Within DFT-r2SCAN, Bi3Pt2Sb in R-3 is found to have a density of states within about 0.4 eV of the Fermi level of 0.290 states/eV per atom.